PET-OMat-S (machine-learned potential) predicts that PdNi$_{2}$ in P-3m1 has a shear modulus (Hill average) of 71.55 GPa, a Young's modulus (Hill average) of 190.4 GPa, an elastic constant C11 of 305.4 GPa, an elastic constant C12 of 143.5 GPa, an elastic constant C13 of 117.0 GPa and an elastic constant C33 of 317.2 GPa.
HSE06 predicts that ZnCdHgS3 in Cc has a shear modulus (Hill average) of 22.61 GPa, a Young's modulus (Hill average) of 60.68 GPa, an energy of mixing from Cd2HgS3 and Zn2HgS3 in the Cmc21 structure of 1.877 meV/atom, a Poisson's ratio (Hill average) of 0.342, a longitudinal speed of sound in a polycrystal of 4.113 km/s and a transverse speed of sound in a polycrystal of 2.016 km/s.